Ti2PtTe6 in C2/m (pressure: 6 GPa) was studied in r²SCAN+D3(BJ), where its unit cell dimension a equals 16.16 angstrom, its b-axis lattice constant equals 3.736 angstrom, its c equals 7.598 angstrom, its theoretical density equals 7.970 g/cm^3, its avg. NN distance rNN equals 2.684 angstrom and its average Te-site bond length (3 nearest neighbors) equals 2.700 angstrom.

ScTaPd6 in Cmmm was studied in PET-OMat-S (machine-learned potential), where its formation energy per atom equals -0.69 eV atom⁻¹.

Within WC, MnNi6Zn in P-6m2 is found to have a density of states within about 0.2 eV of the Fermi energy of 0.982 states/eV per atom, a spin polarization P close to the Fermi level of -37.16 % and a largest local spin magnetic moment μ_spin of 3.089 μB.

Within AM05, D019 Mn3Sn (remark: doubtful: it includes the strain energy of another functional's geometry) is found to have a formation energy per atom of 0.34 eV atom⁻¹.